{"compound": "amorphous Si0.57Al0.3Y0.13Ox", "method": "r²SCAN", "remark": "a learned potential made the glass", "static relative permittivity": 6.21}
{"compound": "amorphous Te0.7S0.13Ge0.1Sb0.07", "method": "r²SCAN", "remark": "a learned potential made the glass", "static relative permittivity": 32.0}
{"compound": "amorphous Sn0.5Ge0.25W0.2Si0.05Ox", "method": "r²SCAN", "remark": "a learned potential made the glass", "static relative permittivity": 11.7}
{"compound": "amorphous Si0.56Y0.3Al0.14Ox", "method": "r²SCAN", "remark": "a learned potential made the glass", "static relative permittivity": 8.19}
{"compound": "amorphous B0.57Li0.35Al0.08Ox", "method": "r²SCAN", "remark": "a learned potential made the glass", "static relative permittivity": 5.68}
{"compound": "amorphous Si30Zn29Ga21W20 oxide", "method": "r²SCAN", "remark": "a learned potential made the glass", "static relative permittivity": 7.41}
{"compound": "amorphous Se0.59Ge0.25In0.11Si0.05", "method": "r²SCAN", "remark": "a learned potential made the glass", "static relative permittivity": 15.3}
{"compound": "amorphous silicon oxynitride (SiO0.819N0.787)", "method": "r²SCAN", "remark": "a learned potential made the glass", "static relative permittivity": 6.10}
{"compound": "amorphous Si0.5B0.3P0.2Ox", "method": "r²SCAN", "remark": "a learned potential made the glass", "static relative permittivity": 4.15}
{"compound": "amorphous Al78Y12B10 oxynitride with 50% N", "method": "r²SCAN", "remark": "a learned potential made the glass", "static relative permittivity": 9.85}
{"compound": "amorphous Nb0.62La0.38Ox", "method": "r²SCAN", "remark": "a learned potential made the glass", "static relative permittivity": 23.4}
{"compound": "amorphous Se0.89P0.11", "method": "r²SCAN", "remark": "a learned potential made the glass", "static relative permittivity": 9.11}
{"compound": "amorphous Si0.65B0.27Al0.08Ox", "method": "r²SCAN", "remark": "a learned potential made the glass", "static relative permittivity": 3.76}
{"compound": "amorphous Se0.57Sb0.35Ge0.08", "method": "r²SCAN", "remark": "a learned potential made the glass", "static relative permittivity": 21.1}
{"compound": "amorphous Zn0.6W0.2Ge0.11Si0.09Ox", "method": "r²SCAN", "remark": "a learned potential made the glass", "static relative permittivity": 11.8}
{"compound": "amorphous Hf0.5Nb0.5Ox", "method": "r²SCAN", "remark": "a learned potential made the glass", "static relative permittivity": 19.4}
{"compound": "amorphous Si0.36B0.35Na0.29Ox", "method": "r²SCAN", "remark": "a learned potential made the glass", "static relative permittivity": 4.59}
{"compound": "amorphous Zn0.48Ge0.3Ga0.12W0.1Ox", "method": "r²SCAN", "remark": "a learned potential made the glass", "static relative permittivity": 10.8}
{"compound": "amorphous Se0.66Ge0.2Sb0.14", "method": "r²SCAN", "remark": "a learned potential made the glass", "static relative permittivity": 10.7}
{"compound": "amorphous silicon yttrium aluminum oxynitride (Si0.51Y0.3Al0.19O0.877N0.585)", "method": "r²SCAN", "remark": "a learned potential made the glass", "static relative permittivity": 11.6}
{"compound": "amorphous silicon magnesium oxynitride (Si0.65Mg0.35O1.004N0.43)", "method": "r²SCAN", "remark": "a learned potential made the glass", "static relative permittivity": 7.67}
{"compound": "amorphous Si52B30Ca10La8 oxide", "method": "r²SCAN", "remark": "a learned potential made the glass", "static relative permittivity": 5.95}
{"compound": "amorphous B43Si32Na25 oxide", "method": "r²SCAN", "remark": "a learned potential made the glass", "static relative permittivity": 4.82}
{"compound": "amorphous silicon boron zirconium oxynitride (Si0.69B0.18Zr0.13O0.622N0.859)", "method": "r²SCAN", "remark": "a learned potential made the glass", "static relative permittivity": 8.11}
{"compound": "amorphous hafnium lutetium lanthanum oxynitride (Hf0.83Lu0.12La0.05O0.766N0.766)", "method": "r²SCAN", "remark": "a learned potential made the glass", "static relative permittivity": 24.3}
{"compound": "silicon-carbon-hydrogen glass (25 at.% Si, 35 at.% C and 40 at.% H, 2.067 g/cc)", "method": "r²SCAN", "remark": "a learned potential made the glass", "static relative permittivity": 6.66}
{"compound": "amorphous Se0.65Te0.3Ge0.05", "method": "r²SCAN", "remark": "a learned potential made the glass", "static relative permittivity": 15.5}
{"compound": "amorphous Se0.49S0.29As0.22", "method": "r²SCAN", "remark": "a learned potential made the glass", "static relative permittivity": 8.33}
{"compound": "amorphous silicon yttrium aluminum oxynitride (Si0.66Y0.25Al0.09O1.012N0.545)", "method": "r²SCAN", "remark": "a learned potential made the glass", "static relative permittivity": 9.55}
{"compound": "amorphous La0.6Ti0.4Ox", "method": "r²SCAN", "remark": "a learned potential made the glass", "static relative permittivity": 24.7}
{"compound": "amorphous La50Ta19Hf17Bi14 oxide", "method": "r²SCAN", "remark": "a learned potential made the glass", "static relative permittivity": 23.8}
{"compound": "amorphous Se0.68S0.27P0.05", "method": "r²SCAN", "remark": "a learned potential made the glass", "static relative permittivity": 6.98}